Formula  Space group  System  Functional  Remark  Result
4H-carborundum  -  vacancy–B complex (V_C–B_C), lowest-energy structure taken separately for each charge  HSE06  not checked against measurements  relaxation volume for q = -1, EF at the VBM 2.6 Å^3; trace of the relaxation volume tensor for q = -1, EF at the CBM 2.2 Å^3; biaxial strain coefficient of the formation energy ((001) plane, tensile strain positive) in charge state -1, Fermi energy at the valence-band maximum -8 meV/%; lowest slope of formation energy vs. tensile strain among defect orientations, uniaxial stress along [100], charge -1, Fermi level at the valence band maximum -84 meV/%; max ∂E_form/∂ε for [100] uniaxial stress, tension positive, maximum taken over orientations, charge state q = -1, εF = VBM 141 meV/%
diamond cubic elemental silicon  Fd-3m, No. 227  F–N complex (F_i–N_Si), lowest-energy structure taken separately for each charge  HSE06  -  relaxation volume of the defect with charge 0 -9.7 Å^3; lower bound over defect orientations of the formation energy change per unit tensile biaxial strain in the (001) plane, defect charge 0 61 meV/%; largest (most positive or least negative) strain derivative of the formation energy among defect orientations, (001) biaxial tension, q = 0 102 meV/%; strain derivative of the defect formation energy for uniaxial stress along [110] (tensile strain positive), charge state 0, minimum over defect orientations -86 meV/%; strain sensitivity of the defect formation energy under [110] uniaxial tensile stress, signed maximum over orientations (q = 0) 143 meV/%
polar orthorhombic hafnium dioxide  Pca2_1, No. 29  He interstitial defect, at the energy minimum of the migration path  PBEsol  a rival form or path lies close; not checked against measurements  relaxation volume of the defect with charge 0 4.3 Å^3
α-aluminium oxide  R-3c, No. 167  Na replacing Al, lowest-energy structure taken separately for each charge  HSE06  not checked against measurements  relaxation volume of the defect with charge 0 9.7 Å^3